Computed values

compound & symmetry & functional & result \\
\hline
Ag1 Si1 Sr2 & R3m & r2SCAN+rVV10 & magnetisation 0.060 T; spin polarisation at Fermi level -15 % \\
Rh1 Te2 Y6 & P-62m & r2SCAN+rVV10 & magnetisation 0.043 T; spin polarisation at Fermi level -11 % \\
K2Pd3US6 & Fmmm & r2SCAN meta-GGA & magnetisation 0.080 T \\
Ca1 Cu1 Sr3 & P21/m & r2SCAN meta-GGA & magnetisation 0.018 T; spin polarisation at Fermi level 14 % \\
Ag1 B4 Ga3 O12 & R32 & r2SCAN meta-GGA & magnetisation 0.12 T; spin polarisation at Fermi level -100 % \\
Ti2MnCo & P4/mmm & r2SCAN meta-GGA & magnetisation 0.072 T; spin polarisation at Fermi level 12 % \\
Li2MnCrF6 & P1 & r2SCAN+U & magnetisation 0.10 T \\
O56 P16 Ta7 & P-1 & r2SCAN meta-GGA & magnetisation 0.032 T; spin polarisation at Fermi level 100 % \\
Ac2 Np1 O5 & C2/c & r2SCAN+U & magnetisation 0.25 T \\
TaNiIr2 & P4/mmm & r2SCAN meta-GGA & magnetisation 0.15 T; spin polarisation at Fermi level -32 % \\
L21 Co2VSi & - & r2SCAN meta-GGA & magnetisation 0.78 T; spin polarisation at Fermi level 100 % \\
RaPuCl6 & R-3 & r2SCAN+U & magnetisation 0.17 T \\
FrAm2F8 & C2/m & r2SCAN meta-GGA & magnetisation 0.70 T; spin polarisation at Fermi level 100 % \\
Ca8 Ga2 Sn1 & C2/m & r2SCAN meta-GGA & magnetisation 0.056 T; spin polarisation at Fermi level 49 % \\
Cl8 Rb1 Sn2 Ti1 & P-1 & r2SCAN+U+rVV10 & magnetisation 0.035 T \\
B2 Co9 Ge4 & I-42m & r2SCAN meta-GGA & magnetisation 0.50 T; spin polarisation at Fermi level -14 % \\
Al2 Ba1 Ir1 Zn1 & P4/mmm & r2SCAN meta-GGA & magnetisation 0.048 T; spin polarisation at Fermi level -19 % \\
Cr1 La2 S6 V1 & P21/c & r2SCAN meta-GGA & magnetisation 0.28 T \\
Mn1 O6 Pb1 Pu1 & P-31c & r2SCAN meta-GGA & magnetisation 0.45 T \\
Co8 Mg3 Y1 & R3m & r2SCAN meta-GGA & magnetisation 0.85 T; spin polarisation at Fermi level -62 % \\
Mn1 Pd4 Sb1 & C2/m & r2SCAN meta-GGA & magnetisation 0.54 T; spin polarisation at Fermi level -2 % \\
LiYbNb2O6F & I-4m2 & r2SCAN meta-GGA & magnetisation 0.028 T; spin polarisation at Fermi level -86 % \\
Fe4Ir2AlSi & P-4m2 & r2SCAN meta-GGA & magnetisation 1.24 T; spin polarisation at Fermi level -28 % \\
Eu1 Sb1 Sc1 & I4/mmm & r2SCAN+rVV10 & magnetisation 1.12 T; spin polarisation at Fermi level 75 % \\